Calculated properties

potassium tin chloride K4SnCl6 (R-3c); r2SCAN+rVV10; density 2.50 g/cm³; energy above competing phases 22 meV/atom; cohesive energy 3.35 eV/atom